Calculated properties

Q: What does rev-vdW-DF2 give for an ordered monolayer of C6H6O (R-OH → RO* + H*, R = phenyl, H* on a surface anion) on clean anatase TiO2(101) surface (grafting density 2.58 molecules/nm², 1 per simulation cell) (remark: this kind of calculation missed its lab check)?
A: The molecular layer thickness, taken as the vertical distance from the uncoated surface's top atom to the layer's top atom, H not counted is 3.8 angstrom.